ordered W₀.₂₅Mo₀.₇₅S₂ (space group Pmm2), ε_biax = -0.75% in the (010) plane; r²SCAN+D3(BJ); unit-cell parameter a: 3.145 Å; lattice constant b: 12.37 Å; unit cell dimension c: 5.450 Å; density: 5.701 g/cm^3; mean nearest-neighbor separation: 2.395 Å; shortest bond length from W to its first coordination sphere: 2.393 Å
stannite Cu2CdSiTe4 (space group I-42m), at 4 GPa; PBEsol; unit-cell parameter a: 5.967 Å; unit cell dimension c: 11.51 Å; density: 6.304 g/cm^3; mean nearest-neighbor separation: 2.524 Å; shortest bond length from Cd to its first coordination sphere: 2.748 Å; longest Cd bond length in the first coordination shell: 2.748 Å; vs measured: Cu2CdSiTe4 (stannite, I-42m) at ambient pressure: density 5.86 g/cm³ (300 K, X-ray); Cu2CdSiTe4 (tetragonal, I-42m) at ambient pressure: a = 6.12, c = 11.79 Å
HfTa2C3 (space group P-3m1), -2.4% biaxial strain in the (0001) plane; PBE; unit-cell parameter a: 3.128 Å; unit cell dimension c: 7.977 Å; density: 14.16 g/cm^3; mean nearest-neighbor separation: 2.231 Å; shortest bond length from Hf to its first coordination sphere: 2.283 Å; longest Hf bond length in the first coordination shell: 2.283 Å
WVSi2 (space group Pmm2); PBE; unit-cell parameter a: 3.041 Å; lattice constant b: 3.741 Å; unit cell dimension c: 4.968 Å; density: 8.547 g/cm^3; mean nearest-neighbor separation: 2.513 Å; shortest bond length from V to its first coordination sphere: 2.491 Å